Calculated properties

HfZr2 (10-10) (space group P6/mmm), 8.6-Å-thick slab by PET-OMAD-S (machine-learned potential) → surface energy γ 1.98 J/m2
FeRhCoGa (space group F-43m), (110) surface, 8.2 Å film by r²SCAN → density of states within about 0.2 eV of the Fermi energy 0.422 states/eV per atom, spin polarisation near the Fermi level -7.44 %, largest local magnetic moment (spin contribution) 3.300 Bohr magnetons
Sc3AlO6 (space group Cmc21), Cl_{O} defect (site 2 of 4), 1 in every 24 substituted by AM05 → total spin magnetic moment of the cell 1 Bohr magnetons, largest local magnetic moment (spin contribution) 0.096 Bohr magnetons
TlCdSbCl6 (11-20) (space group P312), 6.8-Å-thick slab by r²SCAN → surface energy γ 0.10 J/m2